Computed values

At the WC level, epsilon-TaN (P-62m, no. 189) shows a density of states within about 0.2 eV of the Fermi level of 0.096 states/eV per atom. According to PBE, monoclinic Hf2ZrTiSi4 (Pm, no. 6) (+4.5% equibiaxial strain in (001)) has a density of states within about 0.2 eV of the Fermi level of 0.305 states/eV per atom. According to rVV10, hexagonal HfTaN2 (P-6m2, no. 187) has a density of states within about 0.2 eV of the Fermi level of 0.334 states/eV per atom. At the r2SCAN+SOC level, W7Mo (P-4m2) (remark: doubtful) shows a density of states within about 0.2 eV of the Fermi level of 0.333 states/eV per atom. According to PBE, tetragonal MgLa6Al (P4/mmm, no. 123) (uniaxial strain ∥ [001]: +3%) has a density of states within about 0.2 eV of the Fermi level of 1.318 states/eV per atom. At the optB88-vdW level, orthorhombic Zn3PAs (Cmme, no. 67) shows a density of states within about 0.2 eV of the Fermi level of 0.199 states/eV per atom. According to PBEsol, Cd2LiGe (F-43m) has a density of states within about 0.2 eV of the Fermi level of 0.414 states/eV per atom and a mean Fermi velocity of 9.093 10⁵ m/s. According to r2SCAN, Heusler LiAg2In (uniaxial strain ∥ [111]: +2%, transverse dimensions constant) has a density of states within about 0.2 eV of the Fermi level of 0.271 states/eV per atom, a mean Fermi velocity of 12.76 10⁵ m/s, an energy relative to the unstrained cell of 2.440 meV/atom and a uniaxial stress, positive in tension of 2.412 GPa. According to AM05, TiPtAl2 (Fm-3m) (-0.5% uniaxial strain along [110]) has a density of states within about 0.2 eV of the Fermi level of 0.845 states/eV per atom, a mean Fermi velocity of 2.473 10⁵ m/s, a spin polarisation near the Fermi level of 45.93 % and a largest spin moment on one atom of 1.277 μB. According to AM05, monoclinic ZrW2VSi4 (Pm, no. 6) has a density of states within about 0.2 eV of the Fermi level of 0.709 states/eV per atom, a spin polarisation near the Fermi level of -7.32 % and a largest spin moment on one atom of 0.377 μB. At the PBE level, hexagonal Ru3Rh (P-6m2, no. 187) (-1.5% (0001) biaxial strain, out-of-plane dimension fixed) shows a density of states within about 0.2 eV of the Fermi level of 0.869 states/eV per atom, a mean Fermi velocity of 5.377 10⁵ m/s, an energy relative to the unstrained cell of 14.09 meV/atom and a mean in-plane stress, positive in tension of -11.60 GPa. At the PBEsol level, monoclinic LiNiO2 (C2/m, no. 12) (remark: doubtful) shows a density of states within about 0.2 eV of the Fermi level of 0.235 states/eV per atom and a spin polarisation near the Fermi level of 98.70 %. At the PBE level, CuPt7 (Fm-3m) shows a density of states within about 0.2 eV of the Fermi level of 1.162 states/eV per atom. According to optB86b-vdW, orthorhombic ZrVSiGe (Pmm2, no. 25) (keeping the ZrTiSiGe lattice) has a density of states within about 0.2 eV of the Fermi level of 0.609 states/eV per atom. At the r2SCAN+rVV10 level, ZrMoSe4 (P-6m2) (remark: doubtful) shows a density of states within about 0.2 eV of the Fermi level of 0.144 states/eV per atom. According to BLYP, TaAl3 (Imm2) has a density of states within about 0.2 eV of the Fermi level of 0.400 states/eV per atom and a mean Fermi velocity of 6.390 10⁵ m/s.